[PBEsol+D3] Al3GaPBi2Sb (space group No. 8): hole effective mass (harmonic mean over directions) = 0.070 m₀
[GGA-PBE] CdZn4S5 (space group R3m), (11-20) surface, 7.7 Å film (remark: doubtful: it includes the strain energy of another functional's geometry): specific surface energy = 0.4 J/m^2
[GGA-PBEsol] β-MoSi2 (space group P6222), (11-20) surface, 6.1 Å film: specific surface energy = 2.4 J/m^2
[GGA-PBEsol] (100) E-phase NiTiSi surface, 12.2 Å thick layer: specific surface energy = 3.0 J/m^2
[PET-OMAD-S (machine-learned potential)] RhCuAl4 intermetallic (space group No. 97): B_0 = 115 GPa
[PBE+D3] BiSbSeTe2 (space group R3m), sheet, 1 layer (remark: doubtful): valence band maximum below the vacuum level = 5.2 eV
[GGA-PBE] (11-20) Al5P3As2 surface (space group No. 160), 7.9 Å thick layer: valence band maximum below the vacuum level = 5.6 eV
[r²SCAN] Ti5CN4 (space group Immm), (010) surface, 4.3 Å film: work function Φ = 2.6 eV